Calculations on a surface Ti atom (bonded to 5 O and Cl; 2.7 Å below the adsorbate-free surface's top heavy atom) beside reacted F2 (split into 2 × F (on Ti)) on chlorinated rutile TiO2(110), with 2.6 terminal Cl and 2.6 bridging Cl per nm² (surface coverage 0.87 nm⁻²) with r2SCAN ΔSCF on r2SCAN+rVV10 geometries (remark: its lab check passed, but had no case like this; the substrate's Ti line converged slowly; other products may be lower; less sure for a transition metal in a compound) yield an initial-state part of the Ti 2p3/2 shift (relative to the substrate's own line) of -0.32 eV.